compound, theory, BV [V], electron drift velocity under breakdown conditions [10⁷ cm/s]
10 µm thick 3C-C layer with a doping concentration of 2 × 10¹⁵ cm⁻³, VASP (PBE), 2080, 1.68